Computed values

TASK run on vacant In site near the boundary between non-crystalline Al2O3 and non-crystalline In3GaZn2O8, 2.3 Å into the a-In3GaZn2O8 from interface 1 (remark: one site in one model; the glass itself may hold the carrier; includes a wider rearrangement of the stack; the same calculation in HSE06 missed its lab check) finished: thermodynamic transition level ε(0/-1) relative to the valence band maximum of amorphous In3GaZn2O8 = 0.50 eV, thermodynamic transition level ε(-1/-3) relative to the valence band maximum of amorphous In3GaZn2O8 = 0.87 eV
TASK run on an O vacancy near the interface of amorphous HfO2 on amorphous In3GaZn2O8, 1.2 Å into the amorphous In3GaZn2O8 from interface 1 (remark: one site in one model; the glass itself may hold the carrier; the defect moves or rebonds away from this site; a lower structure may be missing; the same calculation in HSE06 missed its lab check) finished: thermodynamic transition level ε(+2/0) relative to the valence band maximum of amorphous In3GaZn2O8 = 1.75 eV